Crystal & Case & Method & Remark & Defect formation energy at the boundary minus that of the same defect in bulk NiSi$_{2}$ [eV] \\
\hline
diffusion of the Si vacancy along the Σ5 (310)[001] symmetric tilt grain boundary in fluorite NiSi2 & - & DFT (r2SCAN) & not checked against measurements & 0.35 \\
diffusion of the Si vacancy along the coincidence interface of Si-terminated NiSi2(111) with Ti-terminated TiN(111) & commensurate 7:12 interface supercell, rotated 10.9°, TiN strained -2.8%/-2.8% & RPBE & the same calculation in r2SCAN missed its lab check; an idealized interface & -0.05 \\
diffusion of the Ni self-interstitial along the coincidence interface of Si-terminated NiSi2(111) with Si-terminated 3C-SiC(111) & commensurate 9:13 interface supercell, rotated 13.9°, SiC strained 2.9%/2.9% & DFT (r2SCAN) & this method missed its lab check; an idealized interface; the defect's lowest form includes an antisite, and might come apart & -1.60 \\